1. Nb2SSeTe2 (space group P3m1), neutral Se vacancy, 24-atom cell, from the pure elements: r2SCAN+D3(BJ) (remark: doubtful: the cells may differ in a second way, such as a distortion that only some of them made, so their differences needn't come from the stated change) defect formation energy 2.60 eV
2. Sr2YCu3O6, (101) film, about 11 Å thick (on the ordered crystal's own axes), with Ag for the outermost Cu: r2SCAN meta-GGA (remark: doubtful) density of states within about 0.2 eV of the Fermi level 0.297 states/eV per atom
3. Ta₃Nb₂TiC₆ (space group P1̄), silicon-for-carbon substitution (next to 2 Nb, 3 Ta and 1 Ti), 1 in 12: HISS density of states within about 0.4 eV of the Fermi level 0.247 states/eV per atom
4. Mo₂Ru₃Ni (112̄0) surface (space group P6̄m2), 5.4 Å film: DFT-LDA work function 4.24 eV
5. Cs₂PdHgCl₆ (space group I4/mmm): r2SCAN meta-GGA energy of formation -1.43 eV per atom
6. wurtzite GaN, chlorine-for-nitrogen substitution, 25% Cl: DFT (PBEsol) calculated gap between filled and empty levels 0.000 eV
7. marcasite-type NiSe₂ (001) surface, 3.6 Å film: r2SCAN meta-GGA surface energy 0.35 J/m²
8. HgF2 (space group Fm-3m), (110) surface, 3.9 Å film: BEEF-vdW (remark: doubtful: it includes the strain energy of another functional's geometry) surface energy 0.36 J/m²
9. Pt₄Pd₄Zn (110) surface (space group I4/mmm), 5.8 Å film: r2SCAN meta-GGA work function 5.17 eV
10. Cs₂Hg₃Se₄ (space group C2/m), neutral cesium vacancy, 36-atom cell: HSE06 hybrid DFT calculated widest gap near the Fermi level 1.740 eV, calculated gap between filled and empty levels 0.000 eV [experimental value: undoped Cs2Hg3Se4 (Ibam): band gap 2.1 eV]
11. Nb3S4 (space group P63/m), Li substituting for Nb, 1 in 12: HSE06 hybrid DFT density of states within about 0.4 eV of the Fermi level 0.265 states/eV per atom
12. HfZr5VSb2 (space group Amm2): MACE-MPA-0 (machine-learned potential) transverse speed of sound in a polycrystal 2.488 km/s, elastic Debye temperature 296.9 K
13. Mn3Ir2Se8 (space group C2/m): r2SCAN meta-GGA (remark: not the ground state) volume 22.0 Å³ per atom
14. Ca₄RhAu₃ (space group R3̄m): r2SCAN meta-GGA density of states within about 0.2 eV of the Fermi level 0.480 states/eV per atom
15. BaHfSe₃ (space group Cmcm): DFT (PBEsol) (remark: doubtful: the gap is so narrow that the bands may be inverted) hole mass (harmonic mean over directions) 0.702 m_e
16. BeZn₃S₄ (space group P4̄3m), cadmium-for-zinc substitution, 1 in 12: GW (G0W0@HSE06) calculated widest gap near the Fermi level 4.273 eV, calculated gap between filled and empty levels 4.273 eV